Simulation summary

With PBEsol+DMFT at 600 K with a fixed double counting, paramagnetic, we obtain for Mo3Mn2Ru4Zn2Al [I4/mmm] (double counting: fixed, bands: pbesol, kelvin: 600) a band gap of the paramagnetic state from DMFT of 0.0 eV, a DMFT mass enhancement 1/Z of 1.64, a linear specific-heat coefficient γ (DMFT, per f.u.) of 26.3 mJ/(mol K²), a largest screened local moment along one axis from paramagnetic DMFT of 0.87 μ_B and a largest equal-time local moment ⟨m_z²⟩^(1/2) from dynamical mean-field theory (DMFT) of 2.26 μ_B.
Calculations on Zr3Fe3BeSi2 [P-62m] (double counting: fixed, bands: r2scan, kelvin: 600) with r²SCAN+DMFT at 600 K with a fixed double counting, paramagnetic yield a band gap of the paramagnetic state from DMFT of 0.0 eV.
Calculations on Lu3ScV4Ge4 [P4mm] (double counting: fixed, bands: r2scan, kelvin: 600) with r²SCAN+DMFT at 600 K with a fixed double counting, paramagnetic yield a band gap of the paramagnetic state from DMFT of 0.0 eV, a DMFT mass enhancement 1/Z of 1.40, a linear specific-heat coefficient γ (DMFT, per f.u.) of 50.9 mJ/(mol K²), a largest screened local moment along one axis from paramagnetic DMFT of 0.70 μ_B and a largest equal-time local moment ⟨m_z²⟩^(1/2) from dynamical mean-field theory (DMFT) of 2.00 μ_B.
With r²SCAN+DMFT at 600 K with a fixed double counting, paramagnetic, we obtain for Mn4NiIrAs [P4/mmm] (double counting: fixed, kelvin: 600) a band gap of the paramagnetic state from DMFT of 0.0 eV, a largest screened local moment along one axis from paramagnetic DMFT of 3.46 μ_B and a largest equal-time local moment ⟨m_z²⟩^(1/2) from dynamical mean-field theory (DMFT) of 3.64 μ_B.